According to r2SCAN+rVV10, In_3 cluster on β-Si3N4(10-10) with 4.5 NH2 and 4.5 NH groups per nm² (energetically best arrangement flat on the substrate) (remark: the flat form isn't level) has a minimum In–In distance within the cluster of 2.84 Å, a shortest adsorbate–N(surface) distance of 2.35 Å, a cluster net charge from Bader analysis of -0.03 e, a μ_spin(cluster), Hirshfeld of 0.9 μ_B and an adhesion energy relative to the free cluster frozen in its supported geometry (positive = bound) of 1.65 eV.
At the r2SCAN+rVV10 level, In_5 on clean Si(100)-p(2×2) with buckled dimers (energetically best arrangement flat on the substrate) (remark: the flat form isn't level) shows a minimum In–In distance within the cluster of 2.88 Å, a shortest adsorbate–Si(surface) distance of 2.66 Å, a μ_spin(cluster), Hirshfeld of 0.5 μ_B and an adhesion energy relative to the free cluster frozen in its supported geometry (positive = bound) of 10.55 eV.
According to r2SCAN+rVV10, a supported In cluster (4 atoms) on clean TiO2(110) in the rutile structure (minimum-energy piled-up or vertical arrangement) (remark: depends on the slab's thickness) has a minimum In–In distance within the cluster of 3.05 Å, a shortest adsorbate–O(surface) distance of 2.12 Å, a cluster net charge from Bader analysis of 2.82 e, a μ_spin(cluster), Hirshfeld of 0.0 μ_B and an adhesion energy relative to the free cluster frozen in its supported geometry (positive = bound) of 4.63 eV.
According to r2SCAN+rVV10, a 5-atom In cluster on bare GaAs(110) (lowest flat-lying form) (remark: the program warned about an electronic state; the flat form isn't level) has a minimum In–In distance within the cluster of 3.04 Å, a shortest adsorbate–Ga(surface) distance of 2.79 Å, a cluster net charge from Bader analysis of 1.38 e, a μ_spin(cluster), Hirshfeld of 0.6 μ_B and an adhesion energy relative to the free cluster frozen in its supported geometry (positive = bound) of 5.82 eV.
According to r2SCAN+rVV10, a 2-atom In cluster on 4H-SiC(0001), with one H on each top Si atom (lowest flat-lying form) has a minimum In–In distance within the cluster of 3.01 Å, a shortest adsorbate–H(surface) distance of 2.37 Å, a cluster net charge from Bader analysis of 0.11 e, a μ_spin(cluster), Hirshfeld of 1.8 μ_B and an adhesion energy relative to the free cluster frozen in its supported geometry (positive = bound) of 0.52 eV.
At the r2SCAN+rVV10 level, a 3-atom In cluster on monolayer 1T-PtSe2 (lowest flat-lying form) shows a minimum In–In distance within the cluster of 3.37 Å, a shortest adsorbate–Se(surface) distance of 2.96 Å, a cluster net charge from Bader analysis of 1.34 e, a μ_spin(cluster), Hirshfeld of 0.0 μ_B and an adhesion energy relative to the free cluster frozen in its supported geometry (positive = bound) of 2.92 eV.